First-principles data

Calculations on an O atom (bonded to 4 In; 3.88 Å from the defect) at interstitial H (charge -1; as a hydroxyl; nearest metals In at 2.4 Å, In at 2.6 Å, Zn at 2.7 Å, Zn at 2.7 Å and In at 2.8 Å) in amorphous In-Zn oxide (In:Zn = 2:1) with DFT (r2SCAN) (remark: not checked against measurements; a learned potential made the glass; it may ionize in a larger cell; metals trap two of the electrons, and in HSE06 such forms are almost never as stable as charge +1; without the cell's charged background, about 0.2 eV higher per unit of positive charge; with the core hole its sign may differ) yield an initial-state O 1s core-level shift (CLS) from the mean O binding energy in the defect-free film of -0.34 eV and an O 1s binding energy shift in the initial-state approximation, relative to the same atom without the defect of -0.06 eV.

With r2SCAN ΔSCF on r2SCAN+rVV10 geometries, we obtain for a C atom (in C5H7O2; bonded to 3 H and C; one of 2 alike) of reacted acetylacetone (enol) (split into C5H7O2 (on Sn) and H (on O)) on bare r-SnO2(110) (rutile phase) (coverage 0.78 per nm²) (remark: not checked against measurements; other products may be lower) a core-level C 1s binding-energy shift relative to C bonded to 3 H and C in gaseous Hacac, a mean over 2 such atoms of -0.20 eV, an initial-state part of the C 1s shift (relative to C bonded to 3 H and C in gaseous Hacac, a mean over 2 such atoms) of 0.95 eV and a final-state (screening) part of the C 1s shift (relative to C bonded to 3 H and C in gaseous Hacac, a mean over 2 such atoms) of -1.15 eV.

With RPBE//rev-vdW-DF2, we obtain for adsorbed atomic Cl on Al-terminated Ni2Al3(10-11) (remark: the same calculation in rev-vdW-DF2 missed its lab check on binding energies) a harmonic ΔG_ads at 200 °C, 10 Pa of -3.01 eV, a harmonic ΔG_ads at 300 °C, 10 Pa of -2.81 eV and a harmonic ΔG_ads at 400 °C, 10 Pa of -2.60 eV.

With DFT (r2SCAN), we obtain for an In atom (bonded to 5 O and 1 H; to 6 O without the defect; 2.10 Å from the defect) at an O vacancy with one H 2.6 Å away (charge -1; as H on metal; the missing O was bonded to 2 In and 1 Zn; the metals nearest to the vacant site are In at 1.5 Å, In at 1.9 Å, Zn at 3.3 Å, Zn at 3.4 Å and Zn at 3.5 Å) in amorphous InGaZnO4 of low density (5.53 g/cm³) (remark: not checked against measurements; a learned potential made the glass; the structure isn't a minimum in HSE06; metals trap two of the electrons, and in HSE06 such forms are almost never as stable as charge +1; without the cell's charged background, about 0.2 eV higher per unit of positive charge; with the core hole its sign may differ) an initial-state In 1s core-level shift (CLS) from the mean In binding energy in the defect-free film of 0.01 eV and an In 1s binding energy shift in the initial-state approximation, relative to the same atom without the defect of -0.36 eV.

With HISS, we obtain for P on O's site in β-Ga2O3 in C2/m (on the O site with 4 Ga neighbours at a mean 2.01 Å, net spin 0 μB at charge +5 and 1 μB at charge +4) (remark: it has rearranged away from the named sites; the same atoms are lower as another defect; one charge is never the lowest (negative U); an unsure charge correction; such values missed their lab check) a vertical optical ionization energy, electron to the conduction band, initial charge state +4 of 4.46 eV.

With PBE0-D3(BJ)//ωB97X-D3(BJ), we obtain for the entrance-channel complex of the gas-phase Zn(C2H5)2 + CH3 → Zn(C2H4)(C2H5) + CH4 abstraction (doublet) (remark: not checked against measurements) a relative enthalpy at 298 K (vs. separated reactants) of -14.4 kJ mol⁻¹.

With transition-state theory on HSE06-D3(BJ)//r2SCAN+rVV10, we obtain for the reaction O-H* + TaF5 → O-TaF4* + HF (first ligand exchange) on α-Al2O3(0001) bearing 15.3 bridging OH per nm² (hydroxylated) (1.37 nm² cell) (remark: r2SCAN+rVV10 missed its lab check on barriers) a log10(k_f/s⁻¹) at 100 °C starting from the adsorbed pre-reaction complex of 2.3, a log10(k_f/s⁻¹) at 200 °C starting from the adsorbed pre-reaction complex of 4.1, a log10(k_f/s⁻¹) at 300 °C starting from the adsorbed pre-reaction complex of 5.3 and a log10(k_f/s⁻¹) at 400 °C starting from the adsorbed pre-reaction complex of 6.2.

Calculations on a Zn atom (bonded to 4 O; 3.32 Å from the defect) at an O vacancy holding one H (charge -1; as H on metal; the missing O was bonded to 2 In and 2 Zn; nearest metals Zn at 1.8 Å, Zn at 2.0 Å, In at 2.3 Å, In at 2.7 Å and Zn at 3.4 Å) in a-InZnO (In:Zn = 1:5) with DFT (r2SCAN) (remark: not checked against measurements; a learned potential made the glass; it may ionize in a larger cell; metals trap two of the electrons, and in HSE06 such forms are almost never as stable as charge +1; without the cell's charged background, about 0.2 eV higher per unit of positive charge; with the core hole its sign may differ) yield an initial-state Zn 1s core-level shift (CLS) from the mean Zn binding energy in the defect-free film of 0.52 eV and a Zn 1s binding energy shift in the initial-state approximation, relative to the same atom without the defect of 0.04 eV.

With DFT (r2SCAN), we obtain for a pair of substitutional Mn and Ti atoms on the Cu sublattice of cubic Cu in Fm-3m, cubic (108-site supercell, 3.56 Å apart, on lattice sites 3.57 Å apart, sharing 4 host neighbours) a closest Ti-Cu contact of 2.57 Å and a displacement of Ti from the ideal lattice site of 0.01 Å.

Calculations on the reaction Ru(acac)2(CO)2* → Ru(CH3C(O)CHC(CH2)O)(acac)(CO)2* + H* on Ru(10-15) precovered with 8.9 H per nm² (1.69 nm² cell, acac: acetylacetonate) with rev-vdW-DF2 (remark: this method missed its lab check on clean surfaces' barriers; it binds differently on the clean surface) yield a change in transition-state energy from the clean surface, with both energies relative to the gas of 1.16 eV.

With BEEF-vdW + harmonic transition-state theory on rescaled rev-vdW-DF2 geometries and vibrations, we obtain for outward diffusion of F at the Rh(100) surface (1.7 F atoms/nm², from its most stable site 2.15 to 4.3 Å deep to that on the surface) (remark: not checked against measurements; the saddle leads to a state with a displaced host atom) a log₁₀ k (T = 200 °C, k in s⁻¹) of 13.0, a log₁₀ k (T = 300 °C, k in s⁻¹) of 13.0 and a log₁₀ k (T = 400 °C, k in s⁻¹) of 13.0.

With hybrid DFT (HSE06), we obtain for As on Si's site next to a vacancy of Si in 4H-SiC in P63mc (in its lowest form at each charge) (remark: not checked against measurements) a lowest of the three principal elastic dipole components, charge -2, Fermi level pinned to the VBM (positive = lattice dilation) of 3.1 eV, an intermediate principal value of the elastic dipole tensor (positive = expansive) for charge state -2, Fermi level at the VBM of 7.8 eV and a largest eigenvalue of the defect force-dipole tensor at charge -2, with the Fermi level at the valence band edge (positive when the defect expands the lattice) of 14.7 eV.